Compound  Space group  System  Method  Magnetic-ion PDOS normalized to the total DOS at the poorer DMFT gap edge (0 when the gap is absent or determined by a wide band) [%]
ScVO3  Pnma  -  r²SCAN+DMFT at 600 K  85
Mn3Co3Ga2 intermetallic  #160  j: 0.9, double counting: fixed, bands: r2scan, kelvin: 600  r²SCAN+DMFT at 600 K with J = 0.9 eV and a fixed double counting  0.00
TiV2O4 (titanium vanadium oxide)  #227  double counting: fixed, bands: pbesol, kelvin: 600  PBEsol+DMFT at 600 K with a fixed double counting  12
Ag3TiTe4 (silver titanium telluride)  #215  -  PBEsol+DMFT at 600 K with a fixed double counting  0.00